Computed values

amorphous SiO2 on amorphous InGaZnO4 (model 2), O atom (bonded to 1 Zn at 1.90 Å, 1 Mg at 1.96 Å and 1 In at 2.07 Å; bonded to the added Mg; 2.1 Å into the amorphous InGaZnO4 from the interface) at Mg on Ga's site with added H (charge 0; 3.3 Å into the amorphous InGaZnO4 from the interface) in a stack / r2SCAN ΔSCF on HSE06 geometries (remark: atoms' shifts narrowly missed their lab check; one small model of the interface) / ΔBE (O 1s, same atom, with defect minus without): -0.60 eV
amorphous Al2O3/amorphous InGa3Zn2O8 heterostructure, O atom (bonded to 3 Al at 1.75 to 1.97 Å; 5.6 Å into the amorphous Al2O3 from the interface) in a stack / HSE06 ΔSCF (remark: atoms' shifts narrowly missed their lab check; one small model of the interface) / O 1s chemical shift from the average binding energy in the bulk-like region of the amorphous Al2O3: 0.01 eV
TaN(001)/a-Al2O3/TaN(001) stack with 4.8 extra O atoms per nm², O atom (bonded to 3 Al at 1.79 to 1.97 Å; 2.6 Å from the defect's centre; 3.8 Å into the amorphous Al2O3 from the electrode's outer plane) at F on O's site (2.1 Å into the amorphous Al2O3 from the electrode's outer plane) in a stack / r2SCAN ΔSCF (remark: atoms' shifts narrowly missed their lab check; one small model of the interface; the stack has a lower, rebuilt form) / ΔBE (O 1s, same atom, with defect minus without): 0.31 eV
monoclinic HfO2(010) between W(110) electrodes with 5.6 more O per nm², O atom (bonded to 2 W at 2.08 to 2.23 Å, 1 Hf at 2.17 Å and 1 La at 2.79 Å; bonded to the added La; 1.7 Å into the monoclinic HfO2(010) from the electrode's outer plane) at La on Hf's site (2.7 Å into the monoclinic HfO2(010) from the electrode's outer plane) in a stack / PBEsol ΔSCF on r2SCAN geometries (remark: atoms' shifts narrowly missed their lab check; one small model of the interface; includes a wider rearrangement of the stack; atoms move off their sites) / ΔBE (O 1s, same atom, with defect minus without): -0.60 eV / ΔEB^initial(O 1s) vs. the same atom without the defect: -0.63 eV / O 1s ΔBE, final-state part (with defect minus without, same atom): 0.03 eV